* La-Ni-Zn compound La$_3$Ni$_6$Zn$_5$ (space group Immm): r2SCAN bulk modulus 92 GPa
* cesium strontium zinc selenide (Cs$_2$SrZn$_2$Se$_4$) (space group C2/m): HSE06 computed least direct gap 2.86 eV, computed band gap with spin-orbit coupling 2.79 eV